## monoclinic Be2Zn4S2TeSe3 (C2, #5)
r²SCAN+D3(BJ) results
mean electron effective mass: 0.20 m_e

## OsHBr6 (C2/m)
mBEEF results
mean electron effective mass: 2.49 m_e

## orthorhombic HfPbGe2O8 (Pmmm, #47)
r2SCAN results
mean electron effective mass: 0.23 m_e

## tetragonal BeCd4S5 (I-4, #82)
N12 results
mean electron effective mass: 0.19 m_e

## tetragonal CuInSiS4 (I-4, #82)
AM05 results
mean electron effective mass: 0.29 m_e

## rhombohedral NaTlBa2Br6 (R3, #146)
r²SCAN-L results
mean electron effective mass: 1.20 m_e

## tetragonal In2S2Te (I4_1md, #109)
PBEsol results
mean electron effective mass: 0.21 m_e

## tetragonal NaLiPbGeS4 (I-4, #82)
PBEsol results
mean electron effective mass: 0.42 m_e

## rhombohedral Ir4Sb3AsSe4 (R3, #146)
r2SCAN results
mean electron effective mass: 0.36 m_e

## K2Li2PbO4 (C2/m)
LDA results
mean electron effective mass: 0.43 m_e

## Fr3CsBr4Cl4 (Amm2)
EV93 results
mean electron effective mass: 1.56 m_e

## RbNaZnS2 (C2/c)
optPBE-vdW results
mean electron effective mass: 0.27 m_e